Task: estimate the MACE-MPA-0 (machine-learned potential) result for Ta3Nb3CN5 (Cm) (+0.8% biaxial strain in the (001) plane).
Answer: strain energy 2.572 meV/atom and mean biaxial stress (tension positive) 4.676 GPa

Task: estimate the PET-OMat-S (machine-learned potential) result for ordered ZnS$_{0.5}$Se$_{0.5}$ (P3m1) (uniaxial ε_[0001] = -2.25%, ε$_{⊥}$ = 0).
Answer: strain energy 4.429 meV/atom and uniaxial tensile stress (negative in compression) -2.886 GPa

Q: What does Stillinger-Weber (force field) give for 15R-zinc monosulfide (+1.12% [1-100]/[0001] shear strain)?
A: The strain energy is 0.159 meV/atom and the τ$_{shear}$ is 0.234 GPa.

Q: What does SevenNet-0 (machine-learned potential) give for ClCuMgP (Pmm2) (+0.75% [100] uniaxial strain)?
A: The strain energy is 0.082 meV/atom and the uniaxial tensile stress (negative in compression) is 0.161 GPa.

Q: What does CHGNet 0.3.0 (machine-learned potential) give for AlInN$_{4}$Y$_{2}$ (P3m1) ((0001)-plane biaxial strain: +1%)?
A: The strain energy is 1.349 meV/atom and the mean biaxial stress (tension positive) is 1.167 GPa.

Q: What does PET-OMat-S (machine-learned potential) give for Be12Co (I4/mmm) (-1% biaxial strain in the (001) plane)?
A: The strain energy is 1.714 meV/atom and the mean biaxial stress (tension positive) is -3.471 GPa.

Task: estimate the PET-OMAD-S (machine-learned potential) result for rhombohedral elemental antimony (uniaxial ε_[11-20] = +2%, ε$_{⊥}$ = 0).
Answer: strain energy 3.125 meV/atom and uniaxial tensile stress (negative in compression) 1.625 GPa

Task: estimate the RPBE result for a 2D slab of CdCl$_{6}$Ti (in-plane ε$_{xx}$ = ε$_{yy}$ = +2.4%).
Answer: strain energy 3.340 meV/atom and mean normal membrane stress (tension positive) 0.609 N/m

Q: What does SevenNet-0 (machine-learned potential) give for γ-aluminum trihydride (-1% [100] uniaxial strain)?
A: The strain energy is 0.161 meV/atom and the uniaxial tensile stress (negative in compression) is -0.531 GPa.

Q: What does PBEsol give for Mg$_{3}$SeTe$_{2}$ (Imm2) ((010)-plane biaxial strain: +2.25%)?
A: The strain energy is 5.992 meV/atom and the mean biaxial stress (tension positive) is 1.411 GPa.

Task: estimate the r2SCAN result for YSc4N5 (Immm) (-1.6% biaxial strain in the (001) plane).
Answer: strain energy 9.569 meV/atom and mean biaxial stress (tension positive) -7.753 GPa

Task: estimate the PBE result for cubic strontium tin oxide (Pm-3m) (+1% [001] uniaxial strain).
Answer: strain energy 0.913 meV/atom and uniaxial tensile stress (negative in compression) 2.307 GPa

Q: What does PBE+D3 give for copper thiogallate (P3m1) (-3% equibiaxial strain in (0001), other strain components zero)?
A: The strain energy is 20.50 meV/atom and the mean biaxial stress (tension positive) is -6.040 GPa.

Task: estimate the PBEsol result for Ba$_{4}$Bi$_{3}$ (I-43d) ((111)-plane biaxial strain: +0.75%).
Answer: strain energy 0.546 meV/atom and mean biaxial stress (tension positive) 0.307 GPa

Task: estimate the PBE result for Bi3Sb5 (R3m) (+4.5% shear strain between [0001] and [11-20]).
Answer: strain energy 4.022 meV/atom and τ$_{shear}$ 0.823 GPa

Task: estimate the PET-MAD-S 1.6+D3(BJ) (machine-learned potential) result for ordered In$_{0.5}$Ga$_{0.5}$Sb (P3m1) (-2% [1-100] uniaxial strain).
Answer: strain energy 2.579 meV/atom and uniaxial tensile stress (negative in compression) -1.304 GPa